BN (boron nitride) (space group P-6m2, hexagonal), 2D form, 1-layer; r2SCAN+rVV10; ΔEf -1.4 eV per atom
ordered Ge0.5Si0.5O2 (space group C222_1, orthorhombic); PW91 (remark: doubtful: it includes the strain energy of another functional's geometry); ΔEf -2.2 eV per atom
GaAs (gallium monoarsenide) (space group P6_3/mmc, hexagonal); PBE; ΔEf 0.0 eV per atom; vs experiment: GaAs (F-43m): formation enthalpy -71 kJ/mol, or -0.368 eV/atom (298 K)
ordered Mo0.75W0.25S2, 2D form; PBEsol; ΔEf -1.0 eV per atom
NiGe (nickel monogermanide) (space group R-3m, rhombohedral); PBEsol; ΔEf -0.1 eV per atom
LiMg2 (space group P6_3/mmc, hexagonal); PBE+D3(BJ); ΔEf 0.0 eV per atom
Sb2Se2Te (space group R3m, rhombohedral); PET-OMat-S+D3(BJ) (machine-learned potential); ΔEf -0.2 eV per atom
2H-stannic sulfide (space group P-3m1, trigonal), 2D form, 1-layer; r2SCAN+D3(BJ); ΔEf -0.5 eV per atom
Bi3SbTe6 (space group Pm), sheet, 1 layer; PBE+D3(BJ); ΔEf -0.1 eV per atom
In2Ga2AlAs5 (space group R3m); SevenNet-0 (machine-learned potential); ΔEf -0.3 eV per atom
Mo3Fe2CoB3 (space group Amm2); PBE (remark: doubtful: it includes the strain energy of another functional's geometry); ΔEf -0.4 eV per atom
Eu2Pt2Al5Ga (space group Amm2); PBEsol; ΔEf -0.8 eV per atom